Simulation summary

Compound, Symmetry, Case, Functional, Remark, Result
SnVSe4, "C2/m, #12", "atomically thin sheet, 1 ML", PBEsol+DMFT, -, largest screened d-shell local moment in the paramagnetic phase 0.881 Bohr magnetons; instantaneous d-shell moment (maximum over sites) 1.984 Bohr magnetons; mass enhancement factor 1.869
MnTaB4, "P6/mmm, #191", "neutral B antisite on the Mn site, 48-atom host supercell", HSEsol, -, DOS near EF (about ±0.4 eV) 0.194 states/eV per atom; spin polarization P close to the Fermi level 0.94 %; maximum local spin moment 3.574 Bohr magnetons
CaFAt, "P4/nmm, #129", "atomically thin sheet, 2 ML", r2SCAN+D3(BJ), -, ionisation energy 6.0 eV
Ag3Hf, "P4/nmm, #129", -, r2SCAN meta-GGA, -, DOS near EF (about ±0.2 eV) 0.341 states/eV per atom
Zr2AlN, R-3m, "(11-20) surface, 9.6 Å film", r2SCAN meta-GGA, -, DOS near EF (about ±0.2 eV) 0.437 states/eV per atom
MoVTa4C4, "P-1, #2", "W atom occupying a Ta lattice site (site 2 of 2), sublattice concentration 1/12", r2SCAN meta-GGA, "doubtful: the cells may differ in a second way, such as a distortion that only some of them made, so their differences needn't come from the stated change", DOS near EF (about ±0.4 eV) 0.520 states/eV per atom
AgC4N3, "Ima2, #46", "Hg atom occupying an Ag lattice site, sublattice concentration 1/4", r2SCAN+D3(BJ), -, substitution energy 1.3 eV
AuPt2, "I4/mmm, #139", "(110) slab, 4.0 Å thin film", DFT (PBEsol), -, surface energy γ 2.0 J/m2
Pt2ZrHfLa2, "Ibam, #72", "(001) slab, 7.0 Å thin film", HSE06 hybrid DFT, doubtful: it includes the strain energy of another functional's geometry, surface energy γ 1.4 J/m2
Cu2Ca2AsSb, "P-6m2, #187", "neutral As interstitial, 24-atom host supercell", DFT-LDA, -, DOS near EF (about ±0.4 eV) 0.268 states/eV per atom
IrIn2, Fm-3m, "(110) surface, 6.7 Å film", DFT-LDA, doubtful: it includes the strain energy of another functional's geometry, surface energy γ 1.2 J/m2
Hg2CdSeO6, "P-1, #2", "Cl atom occupying an O lattice site (site 1 of 6), sublattice concentration 1/24", DFT (PBEsol), -, substitution energy 1.6 eV